## AlCoPt$_2$ [P4/mmm], neutral vacancy on the cobalt sublattice, 32-site supercell, all Δμ = 0 relative to the elemental phases
PBEsol results
formation energy E$_f$: 0.7 eV

## MgPb2S2Se [I4/mmm], neutral Pb interstitial, 30-atom cell, from the pure elements
PET-OMat-S (machine-learned potential) results
formation energy E$_f$: 2.3 eV

## MoN$_2$Zr [R-3], neutral vacancy on the molybdenum sublattice (site 2 of 2), 48-site supercell, all Δμ = 0 relative to the elemental phases
MACE-MPA-0 (machine-learned potential) results
formation energy E$_f$: 0.0 eV

## CuIn$_4$Pd$_{15}$ [P4/mmm], neutral vacancy on the palladium sublattice (site 5 of 6), 40-site supercell, all Δμ = 0 relative to the elemental phases
PET-MAD-S 1.6 (machine-learned potential) results
formation energy E$_f$: 1.3 eV

## AlIn$_5$P$_6$ [C2], neutral vacancy on the indium sublattice (site 2 of 3), 36-site supercell, all Δμ = 0 relative to the elemental phases
PBEsol results
remark: doubtful: it relaxed to a cell whose proportions differ from the given one's by over 8%
formation energy E$_f$: 4.3 eV

## GaPt$_6$Y [P4/mmm], neutral gallium-on-yttrium antisite defect, 32-site supercell, all Δμ = 0 relative to the elemental phases
MACE-MPA-0 (machine-learned potential) results
formation energy E$_f$: 2.5 eV

## Bi$_3$OSe$_3$ [P6$_3$/m], neutral vacancy on the selenium sublattice, 28-site supercell, all Δμ = 0 relative to the elemental phases
HSE06 results
remark: doubtful: it includes the strain energy of another functional's geometry
formation energy E$_f$: 1.3 eV

## KNa$_2$P [Pmmn], neutral fluorine in an interstitial position, 32-site supercell, all Δμ = 0 relative to the elemental phases
r2SCAN+rVV10 results
remark: doubtful: it includes the strain energy of another functional's geometry
formation energy E$_f$: -4.5 eV

## AlLa$_{14}$Sn [P4/mmm], neutral vacancy on the lanthanum sublattice (site 2 of 5), 32-site supercell, all Δμ = 0 relative to the elemental phases
BLYP results
remark: doubtful: it includes the strain energy of another functional's geometry
formation energy E$_f$: 1.0 eV

## potassium chromium disulfide [R3m], neutral vacancy on the sulfur sublattice (site 2 of 2), 28-site supercell, all Δμ = 0 relative to the elemental phases
r2SCAN+rVV10 results
formation energy E$_f$: 3.9 eV

## monazite-type calcium sulfate [P2$_1$/c], neutral vacancy on the oxygen sublattice (site 1 of 4), 24-site supercell, all Δμ = 0 relative to the elemental phases
r2SCAN results
formation energy E$_f$: 3.3 eV

## ordered Cs$_{0.5}$Rb$_{0.5}$MgBi [P4mm], neutral vacancy on the bismuth sublattice (site 1 of 2), 24-site supercell, all Δμ = 0 relative to the elemental phases
PET-OMat-S (machine-learned potential) results
formation energy E$_f$: 2.4 eV

## Ba3FeBi2O9 [P-3m1], neutral O vacancy (next to 2 Bi), 30-atom cell, from the pure elements
HSE06 results
remark: doubtful: it includes the strain energy of another functional's geometry
formation energy E$_f$: 1.9 eV

## Lu3Pd4 [R-3], neutral Lu vacancy, 28-atom cell, Lu-rich
r2SCAN results
formation energy E$_f$: 3.2 eV

## Ge$_2$PdPt$_7$Si$_6$ [Pm], neutral vacancy on the platinum sublattice (site 3 of 7), 32-site supercell, all Δμ = 0 relative to the elemental phases
SOGGA results
remark: doubtful: it includes the strain energy of another functional's geometry
formation energy E$_f$: 1.8 eV

## Cs2CdNiF6 [Fm-3m], neutral Cs vacancy, 30-atom cell, from the pure elements
HSE06 results
remark: not the ground state; doubtful: it includes the strain energy of another functional's geometry
formation energy E$_f$: 6.2 eV

## In6AlSb7 [I-4m2], neutral Sb vacancy (site 2 of 4), 28-atom cell, from the pure elements
PBEsol results
formation energy E$_f$: 1.9 eV

## Al$_3$Cu$_2$Pt$_3$ [P4mm], neutral vacancy on the copper sublattice (next to 4 Al and 8 Pt), 32-site supercell, all Δμ = 0 relative to the elemental phases
r2SCAN results
formation energy E$_f$: 0.6 eV

## ordered GaAs$_{0.75}$Sb$_{0.25}$ [Pmm2], neutral vacancy on the arsenic sublattice (site 2 of 2), 32-site supercell, all Δμ = 0 relative to the elemental phases
PBEsol results
formation energy E$_f$: 3.0 eV

## Ge$_2$La$_3$PdSn$_3$ [P31m], neutral vacancy on the tin sublattice, 27-site supercell, all Δμ = 0 relative to the elemental phases
PBEsol results
formation energy E$_f$: 1.2 eV

## Al$_3$CuPt$_4$Sr$_2$ [P-4m2], neutral aluminum-on-platinum antisite defect (site 2 of 3), 30-site supercell, all Δμ = 0 relative to the elemental phases
r2SCAN results
formation energy E$_f$: 1.8 eV

## C$_5$OTi$_6$ [C2/m], neutral vacancy on the titanium sublattice (site 1 of 2), 36-site supercell, all Δμ = 0 relative to the elemental phases
PBEsol results
formation energy E$_f$: 7.2 eV

## uranium oxytelluride [P4/nmm], neutral vacancy on the uranium sublattice, 24-site supercell, all Δμ = 0 relative to the elemental phases
PBEsol results
formation energy E$_f$: 2.6 eV

## diyttrium carbide electride [R-3m], neutral oxygen in an interstitial position, 36-site supercell, μ_C at the C-rich limit
MACE-MPA-0 (machine-learned potential) results
formation energy E$_f$: -6.1 eV